First-principles data

| formula | symmetry | case | theory | remark | result |
|---|---|---|---|---|---|
| LaNiSi | I41md | after r2SCAN structural relaxation | r2SCAN + spin-orbit coupling | - | product of bulk resistivity and electron mean free path for current along a, with constant mean free path 17.4 ×10⁻¹⁶ Ω m²; c-axis ρ₀λ figure of merit in the constant-mean-free-path approximation 32.9 ×10⁻¹⁶ Ω m²; constant-mean-free-path ρλ (harmonic mean over the three principal axes) 20.7 ×10⁻¹⁶ Ω m² |
| clean ruthenium (0001) surface | - | reaction [C6H5N]H* + Ta(NMe2)5 → [C6H5N]Ta(NMe2)4* + HNMe2 (Ta(NMe2)5 = pentakis(dimethylamido)tantalum) at a full inhibitor layer of aniline (bound by aniline → C6H6N* + ½ H2; 1.9 per nm²), less one molecule per cell,, surface cell area 1.57 nm² | r2SCAN+rVV10 | - | transition-state H-N distance of the reacting pairs, shorter of the two 1.32 Å; max of the two reacting H-N distances at the TS 1.34 Å; transition-state Ta-N distance of the reacting pairs, shorter of the two 2.32 Å; max of the two reacting Ta-N distances at the TS 2.37 Å |
| (2×1)-reconstructed Si(001) slab with the remaining surface sites capped by H atoms | - | reaction SnH2* → Sn* + H2(g) (elimination from an adsorbed fragment; the group's H leaves with one of its own H atoms) bridging neighbouring atoms of two dimers in one row (Si and Si), cell area 2.36 nm² | transition-state theory on HSE06-D3(BJ)//r2SCAN+rVV10 with a ωB97M-V cluster correction | not checked against measurements | log10 of the barrier-crossing rate constant (k in s⁻¹) at 400 °C 0.1; log10 of the barrier-crossing rate constant (k in s⁻¹) at 600 °C 3.1; log10 of the barrier-crossing rate constant (k in s⁻¹) at 800 °C 5.1; log10 of the barrier-crossing rate constant (k in s⁻¹) at 1000 °C 6.4 |
| adsorbed CO2 on Ir(211) | - | - | detailed balance with unit sticking on rev-vdW-DF2 | this method missed its lab check on binding energies | log10 of the desorption rate constant in s⁻¹ at 200 °C 9.2; log10 of the desorption rate constant in s⁻¹ at 300 °C 10.3; log10 of the desorption rate constant in s⁻¹ at 400 °C 11.0 |
| CH2N on the γ-TiAl(110) surface terminated by Al | - | - | r2SCAN+rVV10//rev-vdW-DF2 | the same calculation in rev-vdW-DF2 missed its lab check; the slab's lower magnetic state isn't used | formation energy relative to CH4(g), NH3(g) and H2(g) 0.50 eV |
| the Σ19 (116)[1-10] symmetric tilt grain boundary in CsCl-type RhAl | - | - | DFT (r2SCAN) | - | shortest Al–Al interatomic distance 2.64 Å; d_min(Al-Rh) 2.42 Å; shortest Rh–Rh interatomic distance 2.72 Å |
| aqueous cleavage of the Si-O bond of Si(OH)3-OC2H5 (a cluster model of deposited SiO2) by F⁻ | - | associative pathway, 3 additional explicit waters, etchant concentration 1 mol/L | PBE0-D3(BJ)/SMD//B3LYP-D4 | this method missed its lab check | ΔG‡ at 25 °C (maximum rise in G from the reactants or any prior minimum) 72.5 kJ/mol; log10 of the per-bond transition state theory rate in s⁻¹ at 25 °C in 1 M etchant 0.1 |
| reaction SiBr2I* → SiBr2* + I* on Si-terminated ZrSi2(021) (axes c < a < b) | - | - | harmonic transition-state theory on optB88-vdW//rev-vdW-DF2 | the same calculation in rev-vdW-DF2 missed its lab check on barriers | log10(kf/s⁻¹) at 200 °C 12.2; log10(kf/s⁻¹) at 300 °C 12.2; log10(kf/s⁻¹) at 400 °C 12.2; log10 of the reverse rate constant in s⁻¹ at 300 °C, per site at unit coverages 4.7 |